{"compound": "amorphous 1:4:1 indium-gallium-zinc oxide", "system": "Zn atom (with a share of the trapped electrons; neighbours O at 1.89, 1.96 and 2.49 Å; nearest metal Ga at 2.40 Å; 1.46 Å from the defect) at an O vacancy (charge 0; the missing O was bonded to 1 Ga and 2 Zn; nearest metals Zn at 1.5 Å, Ga at 1.7 Å, Zn at 1.9 Å, Ga at 3.2 Å and In at 3.6 Å)", "method": "r²SCAN", "remark": "such values missed their lab check; a learned potential made the glass; includes a lasting rearrangement of the glass", "zinc-67 quadrupolar coupling C_Q [MHz]": 43.2, "η_Q": 0.30}
{"compound": "amorphous 1:3:6 indium-gallium-zinc oxide", "system": "Zn atom (bonded to 4 O at 1.90 to 2.07 Å), defect-free, quenched sample 8", "method": "r²SCAN", "remark": "such values missed their lab check; a learned potential made the glass", "zinc-67 quadrupolar coupling C_Q [MHz]": -25.9, "η_Q": 0.59}
{"compound": "amorphous oxide of In and Zn in the atomic ratio 1:5", "system": "Zn atom (bonded to 4 O; 3.11 Å from the defect) at an O vacancy holding one H (charge +1; as H on metal; the missing O was bonded to 4 Zn; nearest metals Zn at 1.9 Å, Zn at 2.0 Å, Zn at 2.1 Å, Zn at 3.1 Å and Zn at 3.1 Å)", "method": "LAK on r²SCAN geometries", "remark": "such values missed their lab check; a learned potential made the glass", "zinc-67 quadrupolar coupling C_Q [MHz]": -8.4}
{"compound": "amorphous oxide of Ga and Zn in the atomic ratio 1:2", "system": "Zn atom (bonded to 4 O; to 5 O without the defect; 2.65 Å from the defect) at interstitial H (charge -1; as a hydroxyl; nearest metals Zn at 2.4 Å, Zn at 2.6 Å, Zn at 2.6 Å, Zn at 2.6 Å and Zn at 2.7 Å)", "method": "HSE06 on r²SCAN geometries", "remark": "such values missed their lab check; a learned potential made the glass; metals trap two of the electrons, and in HSE06 such forms are almost never as stable as charge +1; includes a lasting rearrangement of the glass", "zinc-67 quadrupolar coupling C_Q [MHz]": 24.8}